Simulation summary

formula, space group, system, theory, energy relative to the unstrained cell [meV/atom], "uniaxial stress, positive in tension [GPa]"
Cs2Sn2Cl3Br3, #115, uniaxial [100] strain of +1.2%, DFT-LDA, 0.489, 0.447